{"formula": "CuSnO2", "sg": "P4mm", "case": "sheet, 3 layers", "xc": "LDA", "cleavage energy Ecl [J/m^2]": 0.5}
{"formula": "ordered Hf0.5Ti0.5SSe", "sg": "Cm", "case": "nanosheet, 1 layer", "xc": "r²SCAN+rVV10", "cleavage energy Ecl [J/m^2]": 0.3}
{"formula": "MoPBr", "sg": "P63mc", "case": "nanosheet, 1 layer", "xc": "PBE+D3(BJ)", "cleavage energy Ecl [J/m^2]": 1.0}
{"formula": "ordered W0.5Mo0.5Te2", "sg": "Pmn21", "case": "nanosheet, 1 layer", "xc": "PBE+D3(BJ)", "cleavage energy Ecl [J/m^2]": 0.6}
{"formula": "Sn3S2Se4", "sg": "C2/m", "case": "sheet, 2 layers", "xc": "r²SCAN+D3(BJ)", "cleavage energy Ecl [J/m^2]": 0.3}
{"formula": "NiGa2S4 (nickel gallium sulfide)", "sg": "P-3m1", "case": "nanosheet, 2 layers", "xc": "PBE+D3(BJ)", "remark": "not the ground state", "cleavage energy Ecl [J/m^2]": 0.3}
{"formula": "BiSbS3", "sg": "P21/m", "case": "nanosheet, 3 layers", "xc": "PBE+D3(BJ)", "cleavage energy Ecl [J/m^2]": 0.3}
{"formula": "CeLaTe6", "sg": "Amm2", "case": "nanosheet, 2 layers", "xc": "PBE+D3(BJ)", "remark": "doubtful", "cleavage energy Ecl [J/m^2]": 0.6}
{"formula": "2H-SnS2", "sg": "P-3m1", "case": "sheet, 2 layers", "xc": "PET-OMAD-S+D3(BJ) (machine-learned potential)", "cleavage energy Ecl [J/m^2]": 0.5}
{"formula": "In6Te3Se2S", "sg": "Cm", "case": "nanosheet, 1 layer", "xc": "PBE+D3(BJ)", "cleavage energy Ecl [J/m^2]": 0.5}
{"formula": "skippenite (Bi2Se2Te)", "sg": "R-3m", "case": "sheet, 1 layer", "xc": "PET-MAD-S 1.6+D3(BJ) (machine-learned potential)", "cleavage energy Ecl [J/m^2]": 0.3}
{"formula": "Au2SO4 (gold(I) sulfate)", "sg": "Fddd", "case": "nanosheet, 2 layers", "xc": "MACE-MPA-0+D3(BJ) (machine-learned potential)", "cleavage energy Ecl [J/m^2]": 0.2}